crystal, symmetry, method, heat of formation [eV per atom]
BaB2Se4, I4/m, DFT-r2SCAN, -0.81